When TiNbO4 (Cmmm) is calculated with SevenNet-0 (machine-learned potential), the formation energy from the elements is -2.76 eV per atom. When LiBiZr2O6 (P4/mmm) is calculated with SevenNet-0+D3(BJ) (machine-learned potential), the formation energy from the elements is -2.46 eV per atom.